First-principles data

compound, space group, system, functional, remark, result
Pd2Si, Fm-3m, "gallium atom occupying a silicon lattice site, site fraction 1/8", DFT (r2SCAN), -, lattice parameter along the a axis 5.704 Å; ⟨d⟩ from the doped site to its 8 NNs 2.524 Å; per-atom volume change ΔV/V0 0.653 %
TaNb14Sb, P4/mmm, "neutral Nb vacancy (site 1 of 5), 32-atom cell, from the pure elements", hybrid DFT (HSE06), doubtful: it includes the strain energy of another functional's geometry, formation energy 2.9 eV
(100)-oriented Mn2Fe surface, C2/m, 13.0-Å-thick slab, DFT (PBEsol), doubtful, N(E) within ~0.2 eV of EF 1.202 states/eV per atom; spin polarization P close to the Fermi level -1.69 %; largest local spin magnetic moment μ_spin 2.409 μB
Mo2C, Pbcn, "silicon atom occupying a carbon lattice site, site fraction 1/8", DFT (r2SCAN), -, lattice parameter along the a axis 4.769 Å; lattice parameter b 6.103 Å; c-axis lattice parameter 5.343 Å; ⟨d⟩ from the doped site to its 6 NNs 2.336 Å; per-atom volume change ΔV/V0 4.096 %
YCoAl5, P4/mmm, "neutral antisite aluminum on the cobalt sublattice, supercell size: 28 atoms, reference: pure elements", DFT (r2SCAN), -, formation energy 2.4 eV
(110)-oriented Ta2NbRu surface, Fm-3m, 13.5-Å-thick slab, DFT-LDA, -, N(E) within ~0.2 eV of EF 0.808 states/eV per atom
CaCdI4, C2/m, -, r2SCANh, -, computed maximum bandgap in the neighbourhood of the Fermi energy 3.430 eV; computed electronic gap between occupied and empty levels 3.430 eV
Sr2BiF2, I4/mmm, -, hybrid DFT (HSE06), doubtful: it includes the strain energy of another functional's geometry, formation energy -2.8 eV per atom